Computed values

ordered Ta0.8Nb0.2 (space group I4/m, #87) by DFT (PBEsol) -> electronic density of states near the Fermi level (within about 0.4 eV) 1.331 states/eV per atom
DySI (space group Pmmn, #59) by HLE17 (remark: not the ground state) -> maximum local spin moment 4.312 μ_B
VAl4O7 (space group Cmcm, #63), neutral native oxygen interstitial, 24-atom supercell, elemental reference states by r2SCAN+D3(BJ)-ATM (remark: doubtful: it includes the strain energy of another functional's geometry) -> defect formation energy -2.6 eV
PdPt3Te5Se3 (space group R3) by MACE-MPA-0 (machine-learned potential) -> transverse wave speed cT in a polycrystalline solid 1.646 km s⁻¹, Debye temperature from elastic constants 193.4 K
scheelite-type YVO4 (space group I41/a), neutral V vacancy, 24-atom cell by r2SCANh -> calculated widest DOS gap near the Fermi level EF 1.938 eV, calculated energy of the lowest unoccupied state relative to the highest occupied state 0.000 eV, total magnetization of the cell 5 μ_B, maximum local spin moment 1.157 μ_B [lab value: undoped YVO4 (I41/amd): optical gap = 4.0 eV (approximate absorption edge)]
AgIn3As2S2 (space group P-4m2) by HSEsol -> calculated widest DOS gap near the Fermi level EF 0.546 eV, calculated energy of the lowest unoccupied state relative to the highest occupied state 0.546 eV
Hf2ZrTaSi2 (space group Fmm2), (110) surface, 8.9 Å film by r2SCAN+SOC (remark: doubtful: it includes the strain energy of another functional's geometry) -> specific surface energy 2.4 J/m2
SrCu4Sn2 (101) surface (space group I4/mcm, #140), 8.4 Å thick film by hybrid DFT (HSE06) -> workfunction 3.9 eV
Nb14VPt (space group P4/mmm, #123), molybdenum replacing niobium (site 1 of 5), substituted fraction x = 1/28 by r2SCAN+SOC -> electronic density of states near the Fermi level (within about 0.4 eV) 1.032 states/eV per atom
ordered MgAl1.5Ga0.5S2Se2 (space group P1, #1) by DFT (r2SCAN) -> formation energy referenced to the P1 phases of MgGa2S2Se2 and MgAl2S2Se2 0.704 meV/atom
LaPd2ZnHg (space group F222) by DFT (r2SCAN) -> ρ_calc 9.824 g/cm³, average nearest-neighbor distance 2.784 angstrom, mean separation ⟨d⟩ between zinc and its 8 closest neighbors 2.807 angstrom, mean separation ⟨d⟩ between mercury and its 8 closest neighbors 2.807 angstrom
scotlandite (lead sulphite), (010)-oriented surface, 5.3 Å thick film by HSE06@PBE -> calculated direct band gap 4.468 eV
Sr2CaLaIr (space group P4/mmm, #123) by DFT (PBEsol) -> electronic density of states near the Fermi level (within about 0.4 eV) 0.771 states/eV per atom
Ba3AlO5 (space group I4/mcm), Pb substituting for Al, 1 in 8 by DFT (r2SCAN) -> electronic density of states near the Fermi level (within about 0.4 eV) 0.765 states/eV per atom
Li3SrNb4O12 (space group Im-3, #204), neutral lithium monovacancy, cell size N_atoms = 40 by r2SCAN+rVV10 -> electronic density of states near the Fermi level (within about 0.4 eV) 0.116 states/eV per atom
CmAs, slab model of the (001) surface, with a thickness of about 12 Å by PBEsol+U -> magnetic moment per atom 3.5 Bohr magnetons per atom
ordered Ga0.5Al0.5As0.75Sb0.25 (space group Cmm2, #35), germanium replacing arsenic (site 1 of 2), substituted fraction x = 1/12 by WC (remark: doubtful: it includes the strain energy of another functional's geometry) -> substitution energy 1.2 eV
η-Ti3N2 (space group R-3m, #166) by DFT (LDA) (remark: doubtful: it includes the strain energy of another functional's geometry) -> formation energy per atom -1.9 eV per atom
PtAuAg2 (space group Pmm2), (110) surface, 6.9 Å film by DFT (r2SCAN) -> average nearest-neighbor distance 2.792 angstrom, film thickness t from the outermost nuclear positions 4.863 angstrom, shortest interatomic distance 2.678 angstrom
Ti5Te4 (space group I4/m, #87), chromium replacing titanium (12-fold site), substituted fraction x = 1/15 by SevenNet-0 (machine-learned potential) -> substitution energy 0.7 eV
TaSiP (100) surface (space group P4/nmm, #129), 10.2 Å thick film by HISS (remark: doubtful: it includes the strain energy of another functional's geometry) -> specific surface energy 2.3 J/m2
Ge3Te4 (space group R-3m, #166) by rev-vdW-DF2 -> electronic density of states near the Fermi level (within about 0.4 eV) 0.538 states/eV per atom
TaMo6 (space group R-3, #148), lead replacing tantalum, substituted fraction x = 1/5 by DFT (PBEsol) -> substitution energy 2.9 eV
MgPdGa (space group P-62m), (10-10) surface, 14.9 Å film by vdW-DF-cx -> electronic density of states near the Fermi level (within about 0.2 eV) 0.342 states/eV per atom
ordered Mg0.5Zn0.25Cd0.25S (space group Cm, #8) by DFT (PBEsol) -> compression modulus 63 GPa
MnAu2Sn6 (space group Immm), (100) surface, 9.0 Å film by DFT (PBEsol) -> magnetic moment per atom 0.3 Bohr magnetons per atom
ScTi3In3 (0001) surface (space group P63/m, #176), 7.0 Å thick film by r2SCAN+SOC -> workfunction 4.3 eV
MoNiAs (space group P-62m, #189), germanium replacing arsenic (3-fold site), substituted fraction x = 1/9 by DFT (PBEsol) -> electronic density of states near the Fermi level (within about 0.4 eV) 0.706 states/eV per atom
ordered TaMoS1.5Se2.5 (space group P3m1, #156), neutral tantalum on the molybdenum site (site 2 of 2), cell size N_atoms = 36 by r2SCAN+rVV10 -> mean outward NN displacement Δr around the defect 0.033 angstrom, maximum displacement of a host atom from its unrelaxed position 0.041 angstrom
Hf2NbZr3GeSi2 (space group Amm2, #38) by optB88-vdW -> electronic density of states near the Fermi level (within about 0.4 eV) 0.515 states/eV per atom
CoPt3Al4 (space group R3) by DFT (r2SCAN) -> electronic density of states near the Fermi level (within about 0.4 eV) 0.512 states/eV per atom, shear modulus (VRH average) 74.10 GPa, Hill Young's modulus EH 197.4 GPa, formation energy referenced to the P213 phases of PtAl and CoAl 31.54 meV/atom, Voigt-Reuss-Hill Poisson ratio ν_VRH 0.332, longitudinal sound velocity vl (polycrystalline) 5.124 km s⁻¹
NbS (space group P-3m1) by rev-vdW-DF2 -> electronic density of states near the Fermi level (within about 0.4 eV) 0.630 states/eV per atom